monoclinic Ta2V3C4 (C2/m), (001) surface plane | DFT-r2SCAN | surface energy γ 2.54 J/m^2
trigonal Ti2SnO6 (P-31m), (10-12) surface plane | DFT-r2SCAN | surface energy γ 1.02 J/m^2
BaCrN2 (Cmce), (010) surface | DFT-r2SCAN | work function Φ 2.03 eV
orthorhombic Y2Ni2Ga7Ge (Amm2) | DFT-r2SCAN | total magnetic moment per atom 0.00 μB/atom
LaTh3Bi4 (Cmmm) | DFT-r2SCAN | G-modulus 32 GPa | Young's modulus (Y) 83 GPa
CdAl4Sb4S (I-4), (312) surface | r²SCAN+rVV10 (remark: may be polar) | surface energy γ 0.74 J/m^2
Si2H2S3 (P-421c) | DD-r²SCANH | smallest vertical gap relative to the band gap Eg, both from DD-r2SCANH 0.00 eV
antiperovskite Na3OI | DFT-r2SCAN | total magnetic moment per atom 0.00 μB/atom
monoclinic SiC4H8Br4 (P2_1/m) | DFT-r2SCAN | mass density 1.94 g/cc | formation energy with respect to competing phases 75 meV atom⁻¹ | cohesive energy Ec 3.83 eV/atom
monoclinic Li4Fe7O12 (C2/m) | r²SCAN+U | mass density 4.53 g/cc | formation energy with respect to competing phases 62 meV atom⁻¹
Sc3CuGa2 (P-3m1), (12-34) surface | DFT-r2SCAN (remark: perhaps lowered by a distortion) | surface energy γ 1.47 J/m^2
CdInSbTe (R3m) | r²SCAN+rVV10 | G-modulus 18 GPa | Young's modulus (Y) 47 GPa